Calculations on Sr3Ge2B6O16 (P-1) with r²SCAN yield an RMS atomic displacement (Sr, a axis, 298 K) of 0.089 Å, an rms displacement u_rms of Sr along [010] at T = 298 K of 0.082 Å, a root-mean-square displacement of strontium along the c axis at 298 K of 0.083 Å, an RMS atomic displacement (Ge, a axis, 298 K) of 0.062 Å, an rms displacement u_rms of Ge along [010] at T = 298 K of 0.074 Å and a root-mean-square displacement of germanium along the c axis at 298 K of 0.061 Å.
With r²SCAN, we obtain for Cu2InBS4 (I-4) a root-mean-square displacement of copper along the c axis at 298 K of 0.116 Å, a u_rms,⊥c(Cu, 298 K) of 0.120 Å, a root-mean-square displacement of indium along the c axis at 298 K of 0.091 Å, a u_rms,⊥c(In, 298 K) of 0.096 Å, a root-mean-square displacement of boron along the c axis at 298 K of 0.086 Å and a u_rms,⊥c(B, 298 K) of 0.087 Å.
With r2SCAN+U, we obtain for BiMnO(PO4) (P21/c) an RMS atomic displacement (P, a axis, 298 K) of 0.083 Å, an rms displacement u_rms of P along [010] at T = 298 K of 0.069 Å, a root-mean-square displacement of phosphorus along the c axis at 298 K of 0.073 Å, an RMS atomic displacement (O, a axis, 298 K) of 0.105 Å, an rms displacement u_rms of O along [010] at T = 298 K of 0.099 Å and a root-mean-square displacement of oxygen along the c axis at 298 K of 0.102 Å.
Calculations on InGaN2 (I-42d) with r²SCAN yield a root-mean-square displacement of indium along the c axis at 298 K of 0.070 Å, a u_rms,⊥c(In, 298 K) of 0.066 Å, a root-mean-square displacement of gallium along the c axis at 298 K of 0.064 Å, a u_rms,⊥c(Ga, 298 K) of 0.063 Å, a root-mean-square displacement of nitrogen along the c axis at 298 K of 0.071 Å and a u_rms,⊥c(N, 298 K) of 0.069 Å.
Calculations on MnCrTi(PO4)3 (R3c) with r2SCAN+U yield a root-mean-square displacement of phosphorus along the c axis at 298 K of 0.069 Å, a u_rms,⊥c(P, 298 K) of 0.060 Å, a root-mean-square displacement of oxygen along the c axis at 298 K of 0.093 Å and a u_rms,⊥c(O, 298 K) of 0.096 Å.
With r²SCAN, we obtain for Y2Zr2N3 (C2/m) an RMS atomic displacement (Y, a axis, 298 K) of 0.059 Å, an rms displacement u_rms of Y along [010] at T = 298 K of 0.057 Å, a root-mean-square displacement of yttrium along the c axis at 298 K of 0.059 Å, an RMS atomic displacement (Zr, a axis, 298 K) of 0.059 Å, an rms displacement u_rms of Zr along [010] at T = 298 K of 0.058 Å and a root-mean-square displacement of zirconium along the c axis at 298 K of 0.057 Å.
Calculations on Pd3As2S8 (P-3m1) with r2SCAN+rVV10 yield a root-mean-square displacement of palladium along the c axis at 298 K of 0.115 Å, a u_rms,⊥c(Pd, 298 K) of 0.111 Å, a root-mean-square displacement of arsenic along the c axis at 298 K of 0.104 Å, a u_rms,⊥c(As, 298 K) of 0.127 Å, a root-mean-square displacement of sulfur along the c axis at 298 K of 0.124 Å and a u_rms,⊥c(S, 298 K) of 0.142 Å.
Calculations on Na2LiY3Se6 (C2/m) with r2SCAN+rVV10 yield an RMS atomic displacement (Na, a axis, 298 K) of 0.133 Å, an rms displacement u_rms of Na along [010] at T = 298 K of 0.133 Å, a root-mean-square displacement of sodium along the c axis at 298 K of 0.121 Å, an RMS atomic displacement (Li, a axis, 298 K) of 0.246 Å, an rms displacement u_rms of Li along [010] at T = 298 K of 0.244 Å and a root-mean-square displacement of lithium along the c axis at 298 K of 0.236 Å.
With r²SCAN, we obtain for La3SiN4F (Pnma) an RMS atomic displacement (N, a axis, 298 K) of 0.088 Å, an rms displacement u_rms of N along [010] at T = 298 K of 0.084 Å, a root-mean-square displacement of nitrogen along the c axis at 298 K of 0.090 Å, an RMS atomic displacement (F, a axis, 298 K) of 0.092 Å, an rms displacement u_rms of F along [010] at T = 298 K of 0.132 Å and a root-mean-square displacement of fluorine along the c axis at 298 K of 0.108 Å.
Calculations on La2YScSe6 (P21/c) with r2SCAN+rVV10 yield an RMS atomic displacement (La, a axis, 298 K) of 0.114 Å, an rms displacement u_rms of La along [010] at T = 298 K of 0.089 Å, a root-mean-square displacement of lanthanum along the c axis at 298 K of 0.116 Å, an RMS atomic displacement (Y, a axis, 298 K) of 0.099 Å, an rms displacement u_rms of Y along [010] at T = 298 K of 0.089 Å and a root-mean-square displacement of yttrium along the c axis at 298 K of 0.100 Å.
Calculations on Tl2C2O4 (P21/c) with r2SCAN+rVV10 yield an RMS atomic displacement (Tl, a axis, 298 K) of 0.145 Å, an rms displacement u_rms of Tl along [010] at T = 298 K of 0.153 Å, a root-mean-square displacement of thallium along the c axis at 298 K of 0.157 Å, an RMS atomic displacement (C, a axis, 298 K) of 0.146 Å, an rms displacement u_rms of C along [010] at T = 298 K of 0.129 Å and a root-mean-square displacement of carbon along the c axis at 298 K of 0.130 Å.
With r²SCAN, we obtain for LuBi2O4I (P4/mmm) a root-mean-square displacement of lutetium along the c axis at 298 K of 0.089 Å, a u_rms,⊥c(Lu, 298 K) of 0.073 Å, a root-mean-square displacement of bismuth along the c axis at 298 K of 0.077 Å, a u_rms,⊥c(Bi, 298 K) of 0.074 Å, a root-mean-square displacement of oxygen along the c axis at 298 K of 0.096 Å and a u_rms,⊥c(O, 298 K) of 0.081 Å.
With r2SCAN+U, we obtain for monoclinic perovskite BiMnO3 (C2/c) an RMS atomic displacement (O, a axis, 298 K) of 0.093 Å, an rms displacement u_rms of O along [010] at T = 298 K of 0.091 Å and a root-mean-square displacement of oxygen along the c axis at 298 K of 0.101 Å.
With r2SCAN+U, we obtain for RbVO(PO4) (P212121) an RMS atomic displacement (P, a axis, 298 K) of 0.089 Å, an rms displacement u_rms of P along [010] at T = 298 K of 0.096 Å, a root-mean-square displacement of phosphorus along the c axis at 298 K of 0.093 Å, an RMS atomic displacement (O, a axis, 298 K) of 0.127 Å, an rms displacement u_rms of O along [010] at T = 298 K of 0.126 Å and a root-mean-square displacement of oxygen along the c axis at 298 K of 0.121 Å.
Calculations on Lu2GeO5 (C2/c) with r²SCAN yield an RMS atomic displacement (Lu, a axis, 298 K) of 0.068 Å, an rms displacement u_rms of Lu along [010] at T = 298 K of 0.073 Å, a root-mean-square displacement of lutetium along the c axis at 298 K of 0.068 Å, an RMS atomic displacement (Ge, a axis, 298 K) of 0.063 Å, an rms displacement u_rms of Ge along [010] at T = 298 K of 0.065 Å and a root-mean-square displacement of germanium along the c axis at 298 K of 0.073 Å.
With r²SCAN, we obtain for PdGeS (Pca21) an RMS atomic displacement (Pd, a axis, 298 K) of 0.065 Å, an rms displacement u_rms of Pd along [010] at T = 298 K of 0.064 Å, a root-mean-square displacement of palladium along the c axis at 298 K of 0.065 Å, an RMS atomic displacement (Ge, a axis, 298 K) of 0.071 Å, an rms displacement u_rms of Ge along [010] at T = 298 K of 0.072 Å and a root-mean-square displacement of germanium along the c axis at 298 K of 0.072 Å.